According to DFT-r2SCAN, interstitial H near the interface of pseudomorphic In0.5Ga0.5As on InP(001) (8.9 Å into the In0.5Ga0.5As from interface 1, bonded to 1 As at charge +1, bonded to 1 Ga at charge -1) (remark: one site in one model; shallow levels aren't counted) has a stable charge state q for EF anywhere in the In0.5Ga0.5As band gap of 1 e.
According to DFT-r2SCAN, a Ga dangling bond (backed by two As and one O) with added OH near the interface of Al2O3 on cation-terminated In0.5Ga0.5As(001) (depth 0.3 Å in In0.5Ga0.5As from interface 2, between its lower cation-terminated (001) face and Al2O3) (remark: one site in one model; shallow levels aren't counted; a lower structure may be missing; the passivant also bonds to other atoms) has a stable charge state q for EF anywhere in the In0.5Ga0.5As band gap of 0.00 e.